Simulation summary

PET-OMAD-S (machine-learned potential) gives HfZrZn2 (P4mm) a shear modulus (VRH average) of 45.84 GPa, a Hill-averaged Young's modulus of 118.6 GPa, a single-crystal elastic constant C11 of 136.6 GPa, a single-crystal elastic constant C12 of 62.69 GPa, a single-crystal elastic constant C13 of 80.29 GPa and a single-crystal elastic constant C33 of 146.4 GPa.